crystal, case, theory, remark, result
a-In–Ga–Zn–O with cation ratio In:Ga:Zn = 5:1:3, "In atom (with a share of the trapped electrons; neighbours O at 2.15, 2.26, 2.27, 2.31 and 2.49 Å; nearest metal Zn at 2.87 Å; 2.91 Å from the defect) at interstitial H (charge -1; as a hydroxyl; nearest metals Zn at 2.3 Å, Zn at 2.4 Å, In at 2.5 Å, Zn at 2.7 Å and Ga at 2.8 Å)", LAK on r2SCAN geometries, "such values missed their lab check, which had only other elements; a learned potential made the glass; the structure isn't a minimum in HSE06; it may ionize in a larger cell; metals trap two of the electrons, and in HSE06 such forms are almost never as stable as charge +1; includes a lasting rearrangement of the glass; the sign means little, as η is near 1", ¹¹⁵In quadrupolar coupling constant C_Q -247 MHz; quadrupolar asymmetry parameter η_Q 0.94
SiHCl₃* dissociation into SiHCl₂* and Cl* on Si-terminated TaSi₂(101̄2) with 15.7 preadsorbed F atoms per nm², periodic surface cell of 1.53 square nanometres, optB88-vdW//rev-vdW-DF2, "the same calculation in rev-vdW-DF2 missed its lab check on clean surfaces' barriers; the layer has a lower arrangement that the search missed; the surface itself rearranges; counts from the reactant's rearranged layer; the top may be too high, as its layer is in a higher form than the reactant's; the search may have missed a lower arrangement of the layer; may include a further rebuilding of the surface; further bonds break past the saddle; it binds differently on the clean surface", "E_TS(covered) − E_TS(clean), both relative to the gas phase 2.04 eV"